At the r²SCAN level, CaZrNi10 (space group Pmmm) shows a magnetisation of 0.29 T and a spin polarisation at Fermi level of -48 %.
According to r2SCAN+rVV10, C8H8Cl2CoN4S2 (space group C2/c) has a magnetisation of 0.11 T.
According to r²SCAN, RbMn5S8 (space group P1) has a magnetisation of 0.17 T.
According to r²SCAN, HfMnSb2 (space group P-3m1) has a magnetisation of 0.53 T and a spin polarisation at Fermi level of -10 %.
According to r²SCAN, KMg3(CO3)4 (space group R32) has a magnetisation of 0.054 T and a spin polarisation at Fermi level of -100 %.
At the r²SCAN level, NbWFe4 (space group F-43m) shows a magnetisation of 1.43 T and a spin polarisation at Fermi level of 1 %.
According to r²SCAN, Ba4Ga3Sn (space group Pmm2) has a magnetisation of 0.061 T and a spin polarisation at Fermi level of -7 %.
At the r²SCAN level, Ni4Rh (space group I4/m) shows a magnetisation of 0.82 T and a spin polarisation at Fermi level of -75 %.
At the r²SCAN level, Ti4MnRh5 (space group P4/mmm) shows a magnetisation of 0.40 T and a spin polarisation at Fermi level of -7 %.
At the r²SCAN level, Na2EuGe6O14 (space group C2) shows a magnetisation of 0.28 T and a spin polarisation at Fermi level of 88 %.
At the r2SCAN+rVV10 level, EuRuB (space group P4/nmm) shows a magnetisation of 1.48 T and a spin polarisation at Fermi level of 32 %.
According to r2SCAN+rVV10, Eu11Zn6Sb12 (space group C2/m) has a magnetisation of 1.09 T and a spin polarisation at Fermi level of 78 %.